DFT results

compound  symmetry  system  functional  remark  result
Sn single atom + V_Se(top) in free-standing InSe monolayer  -  -  r2SCAN+rVV10  not checked against measurements; a trap on the path costs more to leave; assumes that the spin changes freely  activation energy for passing through the sheet from above, starting from the landing site 2.38 eV; Ea for penetration of the sheet from below, from the landing site 1.82 eV
freestanding (110)-oriented HfO₂ thin film 8 cation layers thick, cut from the ferroelectric orthorhombic Pca2_1 phase  -  top and bottom surfaces each with 3 adsorbed NH₃ per 36 Å² cell, polar direction c  r2SCAN+rVV10  not checked against measurements  relative change in interlayer spacing from the bulk value for cation layers 1 and 2 (layer 1 at the surface, mean of the two faces) -5.8 %; relative change in interlayer spacing from the bulk value for cation layers 2 and 3 (layer 1 at the surface, mean of the two faces) 2.1 %; relative change in interlayer spacing from the bulk value for cation layers 3 and 4 (layer 1 at the surface, mean of the two faces) -1.5 %; relative change in interlayer spacing from the bulk value for cation layers 4 and 5 (layer 1 at the surface, mean of the two faces) 0.8 %
ScAg₂  I4/mmm  after r2SCAN structural relaxation  r2SCAN meta-GGA  -  vF (Fermi-surface average) 6.57 ×10⁵ m/s
gaseous TaCl3  -  10 Pa diluted in 100 Pa N₂  unimolecular rate theory on CCSD(T)//PBE0-D3(BJ)  the same calculation in ωB97M-V missed its lab check on main-group rates; the fastest channel needs a change of spin, so may be far slower; a ground state's spin is unsure  log10(k_max / s⁻¹) for total one-step unimolecular decomposition at 100 °C, with k_max an upper bound -49.6; log10(k_max / s⁻¹) for total one-step unimolecular decomposition at 200 °C, with k_max an upper bound -36.4; log10(k_max / s⁻¹) for total one-step unimolecular decomposition at 300 °C, with k_max an upper bound -27.9; log10(k_max / s⁻¹) for total one-step unimolecular decomposition at 400 °C, with k_max an upper bound -21.9
reaction Al(CH3CH(CH2)CH3)3(g) + CoCp(CO)2(g) → CoAl(s) + CpH(g) + CH3CH(CH3)CH3(g) + 2 CH3C(CH2)CH3(g) + 2 CO(g)  -  -  r2SCAN+rVV10//rev-vdW-DF2  this method missed its lab check, putting depositions too far uphill  ΔEel for the reaction 1.40 eV; ΔrG at 200 °C, pi = 1 bar for every gas -1.66 eV; ΔrG at 300 °C, pi = 1 bar for every gas -2.25 eV; ΔrG at 400 °C, pi = 1 bar for every gas -2.83 eV
gas-phase dissociation H2NCH2CH2NH2⁺ → CH2NH2⁺ + CH2NH2  -  parent molecule: ethylenediamine  ωB97M-V//ωB97X-D3(BJ)  not checked against measurements  ΔE of dissociation at 0 K 1.36 eV
alpha-Al2O3  R-3c  Ni on Al's site, in its lowest form at each charge  DD-r2SCAN  not checked against measurements  relaxation volume in charge state -1 with the Fermi level at the valence band maximum 4.8 Å^3; relaxation volume at charge -1, Fermi level at the bottom of the conduction band -3.3 Å^3
180° domain wall parallel to (112̄0) in Al₀.₆₆₇Yb₀.₃₃₃N (wurtzite, P6_3mc)  -  armchair inversion domain boundary, single random configuration of 240 sites  HSE06 on r2SCAN+rVV10 geometries  not checked against measurements  domain wall energy 221 mJ/m²
Sc-doped layered hexagonal GaN (66.7% of cation sites, layers held flat)  -  0 GPa, Sc₃₂Ga₁₆N₄₈ quasirandom supercell, single configuration  HSE06 on r2SCAN+rVV10 geometries  not checked against measurements  ΔE vs. wurtzite (B4) 10.9 meV per formula unit
Gd-doped monoclinic Hf₀.₅Zr₀.₅O₂ (P21/c) with Gd on 18.8% of cation sites and charge-compensating vacancies on 4.69% of O sites  -  0 GPa, Hf₁₃Zr₁₃Gd₆O₆₁ quasirandom supercell, single configuration  DFT (PBEsol)  not checked against measurements  shortest pseudocubic lattice parameter 5.196 Å; bpc (apc ≤ bpc ≤ cpc) 5.223 Å; longest edge of the pseudocubic cell 5.333 Å
bare Mo(110)  -  ordered monolayer of the phosphonic acid C11H23O3P (R-PO(OH)2 → RPO3H* + ½ H2, R = undec-10-enyl), 3.58 molecules per nm², 1 per cell  rev-vdW-DF2  this kind of calculation missed its lab check; such changes were mostly too negative  change in work function after coating (Δφ) -1.60 eV
the reaction Ti(cyclo[CCHCHCHCH])Cl3* → TiCl3* + cyclo[CCHCHCHCH]* on Al-terminated Al3Ti(110)  -  -  rev-vdW-DF2  this method puts whole depositions too far uphill  reaction energy with each species adsorbed separately 0.63 eV